DFT results

When BeMg$_3$Se$_2$Te$_2$ [No. 25] is calculated with DFT-PBEsol, the calculated E$_{gap}$ is 1.91 eV.

When C20H14N2 [P-1] (at 2 GPa) is calculated with r²SCAN+D3(BJ)-ATM, the conduction-band effective mass is 2.38 m₀.

We ran LDA+U on MgV$_2$P$_2$O$_{10}$ [No. 12] ([010] axis strained uniaxially by +2%) and found that its calculated E$_{gap}$ is 2.18 eV.

When V$_4$Pd [No. 69] (at 12 GPa) is calculated with DFT-HSE06, the volume is 12.7 Å³ per atom.

We ran DFT-PBEsol on LuBiO$_4$ [No. 14] and found that its bulk elastic modulus is 114 GPa.

We ran PET-OMat-S (machine-learned potential) on MoZrVTe$_6$ [No. 8] (remark: doubtful: it includes the strain energy of another functional's geometry) and found that its formation enthalpy is -0.42 eV/atom.

When BaAl2O4 [P6322] (+2.4% uniaxial strain along [0001]) is calculated with DFT-PBEsol (remark: doubtful), the hole conductivity effective mass (directional harmonic mean) is 1.903 m₀.

We ran DFT-PBEsol on Sc$_3$Ga$_2$Al$_2$N$_7$ [No. 160] ([11$\bar{2}$0] axis strained uniaxially by +2.4%) and found that its volume is 10.0 Å³ per atom.